Compound  Space group  System  Theory  Result
NaGdS2  R-3m  -  PBE  B0 43 GPa
Cu3MnBaGe3  P4/nmm  -  r2SCAN+rVV10  formation enthalpy -0.2 eV per atom
Cs2MnF4  I4/mmm  -  r2SCANh  magnetic moment 0.0 μB per atom
K2Ga2GeAs4  Ibam  gap: HSE06, wavelength: 808, thickness: 500  an independent-particle absorption spectrum (r2SCAN, shifted to HSE06's gap)  calculated offset of the absorption edge above Eg 0.90 eV; real refractive index (808 nm) 3.10; optical anisotropy Δn (808 nm) 0.384
MgMoO6Se  P21  -  r2SCAN+rVV10  magnetic moment 0.0 μB per atom
CoLiSbO4  Imma  -  a learned potential  energy above this phase of the lowest-lying other polymorph found by crystal structure prediction (both optimised with a machine-learned force field) -49 meV atom⁻¹
L12 HfAl3  Pm-3m  -  r2SCAN  B0 114 GPa
FeCsSe2  Ima2  -  r2SCAN  largest altermagnetic band splitting 0.47 eV; avg. altermagnetic splitting ΔE_avg 0.066 eV; stabilization energy of the best altermagnetic state over the best non-altermagnetic state 85.6 meV per magnetic atom
TaLiN2  R-3m  NM calculation  r2SCAN  G-modulus 104 GPa; elastic modulus 253 GPa
LuLiOF2  P21/c  -  PBEsol  mass density 6.77 g cm⁻³
FeZrOF5  Pmc21  -  PBE  formation enthalpy -2.9 eV per atom
RaTiO3  R3m  -  r2SCAN  atomic volume 14 Å^3/atom